First-principles data

[DFT-PBEsol] SrCa2S3 in P-3m1: ΔE_f = -2.19 eV per atom